Simulation summary

DFT-PBEsol run on orthorhombic copper germanium selenide(010), film thickness 11.9 Å finished: workfunction = 4.9 eV
r²SCAN+rVV10 run on hexagonal MoSSe [P-6m2, #187], As on the Se site, 1 of 8 replaced finished: energy of substitution = 1.7 eV
DFT (r2SCAN) run on orthorhombic ordered Hf0.5Zr0.5O2 [Pmmn, #59], neutral Zr-on-Hf antisite, pure-element reservoirs, 48-atom supercell finished: defect formation enthalpy ΔH_f = 0.1 eV
DFT (r2SCAN) run on cubic ordered ThAs0.75P0.25 [Im-3m, #229] finished: formation enthalpy = -1.3 eV atom⁻¹
PBE+D3(BJ) run on triclinic Zn4Si3GeN8 [P1, #1] finished: average electron effective mass = 0.31 m_e
DFT-PBE run on orthorhombic TiRe(010) [Cmmm, #65], film thickness 13.7 Å finished: average nearest-neighbor distance ⟨d_NN⟩ = 2.648 Å, film thickness t from the outermost nuclear positions = 11.58 Å, smallest interatomic separation = 2.622 Å
HSE06+D3(BJ) run on CaMgH4 [P21/m] finished: calculated E_g (direct) = 4.196 eV
PBE+D3 run on monoclinic Ga4SeS2Te3 [Cm, #8] (remark: doubtful: it includes the strain energy of another functional's geometry) finished: Ga4Se3Te3–Ga4S3Te3 mixing energy (Cm endmembers as reference) = 23.5 meV/atom